Simulation summary

| crystal | system | theory | remark | result |
|---|---|---|---|---|
| wurtzite GaN | (0001) film at -3% biaxial strain | PBEsol | the same calculation in HSE06 missed its lab check | computed E_g 1.9 eV |
| perovskite-phase SrHfO3 with Ca occupying 4 of the Sr sites in 8 formula units | one quasi-random cell, stress-free, space group Pm | HSE06 on r2SCAN+rVV10 geometries | not checked against measurements | computed E_g 6.0 eV |
| La-doped wurtzite GaN with La on 16.7% of cation sites | (0001) film, 0% biaxial strain, one Ga40La8N48 SQS | HSE06 on r2SCAN+rVV10 geometries | this method missed its lab check | computed E_g (counting any defect levels) 2.5 eV |
| ZrO2 + 3.12 at.% Ba (cation basis), orthorhombic Pbca, antipolar, with 1.56% of O sites empty to balance the dopant charge | on a (001) polar-phase template at -2% epitaxial strain, in its own energetically favored orientation, one Zr31BaO63 quasirandom configuration | r2SCAN+rVV10 | not checked against measurements | computed E_g (counting any defect levels) 4.2 eV |
| perovskite-phase SrTiO3 with Hf occupying 1 of the Ti sites in 4 formula units | P4 structure, (001) film constrained to the SrVO3 lattice | DD-PBE0 on r2SCAN+rVV10 geometries | not checked against measurements; for one orientation of the dopants | computed E_g 3.9 eV |
| HfO2 + 9.38 at.% Be (cation basis), orthorhombic Pbca, antipolar, with 4.69% of O sites empty to balance the dopant charge | fully relaxed, single Hf29Be3O61 SQS | r2SCAN | not checked against measurements | computed E_g (counting any defect levels) 4.5 eV |
| polar orthorhombic (Pca21) HfO2 with B on 6.25% of the cation sites and compensating vacancies on 1.56% of the O sites | stress-free, one quasi-random Hf30B2O63 cell | HSE06 on r2SCAN+rVV10 geometries | not checked against measurements | computed E_g (counting any defect levels) 5.6 eV |
| (10-10)-oriented 180° domain wall in MgTe with the wurtzite structure | IDB* zigzag inversion domain boundary, -3% biaxial strain perpendicular to the c axis | r2SCAN+rVV10 | not checked against measurements; small changes of the gap are unreliable | computed E_g (of a single domain, on the supercell's k-mesh) 3.1 eV; computed E_g (with the walls, on the supercell's k-mesh) 3.1 eV; VBM position relative to the single-domain VBM 0.01 eV; conduction band edge relative to a single domain's 0.03 eV |
| magnesium- and silicon-codoped wurtzite GaN, with 16.7% and 16.7% of cation sites occupied, respectively | fully relaxed, single Ga32Mg8Si8N48 SQS | HSE06 | this method missed its lab check | computed E_g (counting any defect levels) 3.0 eV |
| polar Pca2₁ HfO2 containing Sr on 3.12% of cation sites together with compensating O-site vacancies on 1.56% of O sites | film orientation (001), biaxial strain -1%, one Hf31SrO63 SQS, switching path: uniform, polar ↔ spacer layer swap | HSE06 on r2SCAN+rVV10 geometries | - | computed E_g (at the transition state) 5.6 eV |
| antipolar orthorhombic (Pbca) HfO2 with La on 12.5% of the cation sites and compensating vacancies on 3.12% of the O sites | stress-free, one quasi-random Hf28La4O62 cell | HSE06 on r2SCAN+rVV10 geometries | not checked against measurements | computed E_g (counting any defect levels) 5.5 eV |
| monoclinic P21/c ZrO2 | film constrained in plane to the (111) net of the polar phase, biaxially strained by +2%, in its own energetically favored orientation | r2SCAN | not checked against measurements | computed E_g 4.4 eV |
| antiparallel bilayer of H-WTe2 on H-MoTe2 in AbA CbC stacking | stacking order: bottom → top, anions: uppercase, in-plane lattices: strained to match | HSE06 on r2SCAN+rVV10 geometries | not checked against measurements | computed E_g 1.3 eV |
| rutile TiO2 | (100) film at -2% biaxial strain, space group Pnnm | PBEsol | not checked against measurements | computed E_g 2.0 eV |
| polar Pca2₁ ZrO2 containing Sc on 6.25% of cation sites together with compensating O-site vacancies on 1.56% of O sites | uniform switching through the tetragonal structure, (001) film, ε_biax = 0%, one quasirandom Zr30Sc2O63 cell | HSE06 on r2SCAN+rVV10 geometries | - | computed E_g (at the transition state) 5.4 eV |
| polar Pca2₁ ZrO2 containing Al on 6.25% of cation sites together with compensating O-site vacancies on 1.56% of O sites | (111) film with ε_xx = ε_yy = +1% in the film plane, one Zr30Al2O63 SQS supercell, homogeneous reversal via space group Pbcm, O atoms traversing the cation planes | HSE06 on r2SCAN+rVV10 geometries | - | computed E_g (at the transition state) 4.9 eV |
| zincblende Al0.75Sc0.25N with 12.5% Zr and 4.17% charge-compensating vacancies on the cation sublattice | fully relaxed, single Al28Sc12Zr6N48 SQS | HSE06 on r2SCAN+rVV10 geometries | this method missed its lab check | computed E_g (counting any defect levels) 2.6 eV |
| Sc-doped wurtzite AlN with Sc on 33.3% of cation sites | fully relaxed, single Al32Sc16N48 SQS | PBEsol | the same calculation in HSE06 missed its lab check | computed E_g (counting any defect levels) 3.2 eV |
| polar Pca2₁ HfO2 containing Al on 6.25% of cation sites together with compensating O-site vacancies on 1.56% of O sites | on a (111) polar-phase template at -1% epitaxial strain, in its own energetically favored orientation, one Hf30Al2O63 quasirandom configuration | r2SCAN+rVV10 | not checked against measurements | computed E_g (counting any defect levels) 4.4 eV |
| perovskite SrTiO3 with 4 Ca for Sr in 8 formula units | one quasi-random cell, (111) film at 0% biaxial strain, space group P1 | DD-PBE0 on r2SCAN+rVV10 geometries | not checked against measurements | computed E_g 3.6 eV |
| monoclinic (P21/c) Hf0.5Zr0.5O2 with Gd on 6.25% of the cation sites and compensating vacancies on 1.56% of the O sites | stress-free, one quasi-random Hf15Zr15Gd2O63 cell | HSE06 | not checked against measurements; 4f levels left out | computed E_g (counting any defect levels) 5.4 eV |
| Y-doped layered hexagonal GaN (16.7% of cation sites, layers held flat) | Ga40Y8N48 SQS supercell, one configuration, coherent with wurtzite (0001) at -3% biaxial strain | HSE06 on r2SCAN+rVV10 geometries | this method missed its lab check | computed E_g (counting any defect levels) 2.4 eV |
| perovskite SrTiO3 with 1 In for Ti and 1 F for O in 8 formula units | lowest arrangement found, stress-free, space group P1 | LDA | not checked against measurements | computed E_g 2.0 eV |
| (10-10)-oriented 180° domain wall in InN with the wurtzite structure | zigzag IDB* between domains of opposite polarity | r2SCAN+rVV10 | not checked against measurements; one structure has almost no gap; small changes of the gap are unreliable | computed E_g (of a single domain, on the supercell's k-mesh) 0.1 eV; computed E_g (with the walls, on the supercell's k-mesh) 0.1 eV; VBM position relative to the single-domain VBM 0.01 eV; conduction band edge relative to a single domain's 0.02 eV |